Q: What does DFT (PBEsol) give for the (010) surface of LiC2HO2 in P-1 (4.7 Å film)?
A: The electron affinity is 3.42 eV.

Q: What does r2SCAN meta-GGA give for MgGeSb2 (11-20) in P3m1 (4.4 Å thin film)?
A: The electron affinity is 4.29 eV.

Q: What does HSE06 hybrid DFT give for Rb2TeSe2 (1 1 0) in Cmc21 (6.3 Å thin film)?
A: The electron affinity is 1.82 eV.

Task: estimate the DFT (PBEsol) result for SrPbSe2 (1 1 0) in P4/mmm (15.4 Å thin film).
Answer: electron affinity 3.40 eV

Q: What does DFT (PBEsol) give for In3PSb2 (0 1 0) in Cm (20.1 Å thin film)?
A: The electron affinity is 4.25 eV.

Q: What does DFT (PBEsol) give for the (11-20) surface of Cd3Hg2STe4 in R3m (9.0 Å film)?
A: The electron affinity is 4.13 eV.

Q: What does DFT-LDA give for a (1 1 0) slab of KO (potassium peroxide) in Cmce (4.8 Å thin film)?
A: The electron affinity is 1.16 eV.

Q: What does HISS+SOC give for In2Ga4As3Sb3 (10-10) in P31m (19.1 Å thin film)?
A: The electron affinity is 3.96 eV.

Q: What does MS1 give for Y2CF2 (11-20) in P-3m1 (10.9 Å thin film)?
A: The electron affinity is 1.57 eV.

Task: estimate the HSE12s result for Zr2N2O (0 1 0) in C2/m (6.4 Å thin film).
Answer: electron affinity 2.65 eV

Q: What does r2SCAN meta-GGA give for MgScGa (1 1 0) in F-43m (9.0 Å thin film)?
A: The electron affinity is 3.72 eV.

Q: What does HISS give for the (110) surface of BeO in F-43m (8.1 Å film)?
A: The electron affinity is 0.91 eV.
When BeO (P63mc) is measured, the electron affinity is 1.5 eV.

Task: estimate the DFT (PBEsol) result for In2Al2PSb3 (0 1 0) in Cm (6.6 Å thin film).
Answer: electron affinity 4.77 eV

Task: estimate the SOGGA result for NiTaO4 (1 1 0) in I41md (9.3 Å thin film).
Answer: electron affinity 6.90 eV

Q: What does optB88-vdW give for the (010) surface of LiSnBr3 in P21/m (8.6 Å film)?
A: The electron affinity is 3.42 eV.

Q: What does r2SCAN+D3(BJ)-ATM give for Ca2ZrO4 (0 1 0) in Pbam (9.8 Å thin film)?
A: The electron affinity is 1.21 eV.

Task: estimate the HSE06 hybrid DFT result for KNaTeBr6 (11-20) in P312 (7.3 Å thin film).
Answer: electron affinity 4.17 eV

Q: What does DFT (PBEsol) give for the (11-20) surface of CdHgSSe in P3m1 (6.4 Å film)?
A: The electron affinity is 4.28 eV.

Task: estimate the DFT-LDA result for a free-standing 2D crystal of As2S2Se in P21/c (1L).
Answer: electron affinity 3.85 eV

Q: What does HISS give for K2CdGeSe4 (1 0 0) in I-42m (11.9 Å thin film)?
A: The electron affinity is 3.29 eV.

Task: estimate the DFT (PBEsol) result for a (0 1 0) slab of Cu2GeS3 (copper germanium sulfide) in Cmc21 (9.6 Å thin film).
Answer: electron affinity 4.48 eV

Task: estimate the r2SCAN meta-GGA result for a (110)-cut slab of Rb2TeO2F4 (thickness ≈ 10 Å, indexed as {10-10} in the underlying hexagonal cell, Cs substituted for the outermost Rb).
Answer: electron affinity 1.48 eV

Task: estimate the PBEsol+D3(BJ) result for the (010) surface of CdHgZn2Te4 in Cm (4.4 Å film).
Answer: electron affinity 3.03 eV

Q: What does r2SCAN+D4 give for InGa2AlO6 (11-20) in R-3 (5.2 Å thin film)?
A: The electron affinity is 4.73 eV.

Q: What does GAM give for BaAgSb (1 0 0) in I41md (4.7 Å thin film)?
A: The electron affinity is 1.97 eV.

Task: estimate the DFT (PBEsol) result for Bi4SeTe5 (0 1 0) in C2/m (8.7 Å thin film).
Answer: electron affinity 4.74 eV

Task: estimate the r2SCAN+SOC result for the (100) surface of ZnGeO3 in Pnma (10.1 Å film).
Answer: electron affinity 4.65 eV

Q: What does HISS give for HgZnSe2 (0 1 0) in Cm (6.2 Å thin film)?
A: The electron affinity is 3.98 eV.

Task: estimate the WC result for the (100) surface of Ruddlesden-Popper Ba2ZrO4 in I4/mmm (6.3 Å film).
Answer: electron affinity 0.31 eV

Task: estimate the HISS result for a neutral vacancy on the Br sublattice (VBr) in a sheet of YHBrI (supercell of 36 atoms) (remark: doubtful).
Answer: electron affinity 3.04 eV

Q: What does r2SCAN meta-GGA give for Ba2HgSbBi (1 0 0) in Cmc21 (7.4 Å thin film)?
A: The electron affinity is 2.75 eV.

Q: What does r2SCAN+rVV10 give for a free-standing 2D crystal of Ge2SeTe in Pmc21 (number of layers: 2) (remark: doubtful: the cells may differ in a second way, such as a distortion that only some of them made, so their differences needn't come from the stated change)?
A: The electron affinity is 3.70 eV.